Computed values

Calculations on a slab model of the antipolar orthorhombic Pbca Hf<sub>0.5</sub>Zr<sub>0.5</sub>O<sub>2</sub> (100) surface (free-standing, 6 cation layers) (indices defined for lattice constants 10.0, 5.2, 5.1 Å, hafnium and zirconium occupying alternate planes, double-sided adsorption with 3 H<sub>2</sub>O per side in a 27 Å² cell) with HSE06 on r2SCAN+rVV10 geometries (remark: this method missed its lab check; some molecules are loosely bound and turn easily; sensitive to the arrangement of H; the k-mesh can miss a band edge) yield a depth of the bulk valence band maximum below the average of the two surface vacuum levels of 7.32 eV.